1. Al3Ni2 in R-3m, (0001)-oriented surface, 9.9-Å-thick slab: DFT-PBE density of states within about 0.2 eV of the Fermi energy 0.464 states/eV per atom